F_O defect in a-In-Ga-Zn-O with a cation ratio of In:Ga:Zn = 4:1:1, O site originally coordinated by Zn (1.96 Å) and three In (2.09, 2.14, 2.20 Å), EF at the CBM, referenced to ½F2 and ½O2 by r2SCAN (remark: a learned potential made the glass; not checked against measurements; one site in one model) -> formation energy (charge +1) -1.46 eV
B-substituted wurtzite Al0.75Sc0.25N (8.33% cation-site substitution), (0001) epitaxial film, biaxial strain of -1%, alloy modelled by one Al32Sc12B4N48 SQS, spatially uniform P reversal passing through hexagonal BN-like layers by r²SCAN+rVV10 (remark: this method missed its lab check; real films switch at far lower fields) -> intrinsic coercive field from the path's steepest slope (forward) 23.8 MV/cm, intrinsic coercive field from the path's steepest slope (backward) 25.6 MV/cm
the gas-phase dissociative electron attachment e⁻ + GeH2(CF3) → GeH2 + CF3⁻ by B2GP-PLYP-D3(BJ)//ωB97X-D3(BJ) (remark: not checked against measurements) -> thermochemical threshold energy at 0 K 0.43 eV
SiO2, recoiling O atom, α-quartz structure, bonded to 2 Si, 180-atom cell at 0 K, kicked along [1 -0.75 -0.25 0.2], 66° from pointing at a bonded neighbour, on a line that passes 1.4 Å from the O atom 3.0 Å ahead, one trajectory after a recoil of 17.2 eV by r²SCAN molecular dynamics (remark: may be off, as a trajectory didn't conserve energy well) -> potential energy over the perfect crystal's (at 3.14 fs) 0.91 eV, potential energy over the perfect crystal's (at 3.95 fs) 1.31 eV, potential energy over the perfect crystal's (at 5.58 fs) 2.18 eV, potential energy over the perfect crystal's (at 8.15 fs) 3.97 eV, potential energy over the perfect crystal's (at 13.05 fs) 8.20 eV, potential energy over the perfect crystal's (at 19.73 fs) 10.93 eV
GaP (gallium phosphide), carbon incorporated on the gallium sublattice (C_Ga), 1E20 defects/cm3 of charge -1, C relaxes away from the ideal site, phonon scattering by carriers not included by HSE06 (partly with r²SCAN force constants) + T-matrix and Boltzmann transport (remark: the same calculation in r2SCAN missed its lab check on dopants that give free carriers; the defect's scattering is probably a little low; from a small supercell, whose images affect the defect strongly) -> lattice thermal conductivity at 300 K (with only the defect's force-constant change) 44.0 W/(m K)
CH3CH2CH(ads) on Pt(111) by rev-vdW-DF2 -> net Bader charge on the adsorbate 0.04 e, work function change on adsorption (one adsorbate per 1.29 nm²) -0.56 eV, highest harmonic wavenumber of the adsorbate 3017 cm-1
orthorhombic Hf0.5Zr0.5O2 between TiN(111) electrodes with 5.6 more O per nm², mean line of the regular N atoms inside the electrode in a stack by r²SCAN ΔSCF (remark: one small model of the interface; the oxide has a head-to-head domain wall) -> core-level N 1s binding energy (from the Fermi level, calibrated to one measured line) 396.98 eV
Rh(PF3)3* dissociation into Rh(PF3)2* and PF3* on the Al/Rh-terminated RhAl(110) surface by RPBE//rev-vdW-DF2 -> activation barrier from the adsorbed reactant 0.62 eV